Nb (Im-3m)
functional: PBE
bulk modulus K: 171 GPa
experimental value: bulk modulus 170.2 GPa (300 K)